Calculated properties

Formula, Case, Method, Remark, Result
amorphous In-Ga-Zn-O (In:Ga:Zn = 1:4:1), "O atom (bonded to 1 In and 2 Zn; 3.63 Å from the defect) at an O vacancy holding two H (charge +2; as one H on metal and a hydroxyl; the missing O was bonded to 1 In, 1 Ga and 1 Zn; nearest metals Ga at 2.1 Å, Zn at 2.2 Å, In at 2.7 Å, Ga at 2.8 Å and Zn at 3.1 Å)", LAK on r2SCAN geometries, such values missed their lab check; a learned potential made the glass, quadrupole coupling C_Q of ¹⁷O 5.15 MHz
gas-phase reaction HfCp2Cl2 + Si(NH2)4 → Hf(NH2)CpCl2 + Si(NH2)3(cyclo[CHCHCHCHCH]), second reactant: a molecular model of an amino group; surface modeled: silicon nitride, ωB97X-D3(BJ), -, Hf-N distance (new bond in the first product) 2.02 Å; Hf-N Mayer bond order (new bond in the first product) 1.19; Hirshfeld charge on the Hf in the first product 0.59 e; Si-C distance (new bond in the second product) 1.91 Å; Si-C Mayer bond order (new bond in the second product) 0.92; Hirshfeld charge on the Si in the second product 0.45 e
gaseous SeBr(NH2), name: amidobromoselenium, G0W0@ωB97X-D3(BJ)//ωB97X-D3(BJ), not checked against measurements, "binding energy of occupied level 8 (counted from the highest, with levels of like energy grouped) 21.3 eV; binding energy of occupied level 9 (counted from the highest, with levels of like energy grouped) 24.5 eV; binding energy of occupied level 10 (counted from the highest, with levels of like energy grouped) 28.4 eV"
Si on C's site near the interface of SiO2 on the polar faces of 4H-SiC (model 3), "3.8 Å into the 4H-SiC from interface 1, the Si face, (0001), of 4H-SiC against SiO2, at a site bonded to 4 Si", TASK, one site in one model; one charge is only metastable; the same calculation in HSE06 missed its lab check, transition level above valence band of 4H-SiC (+2/+1) -0.63 eV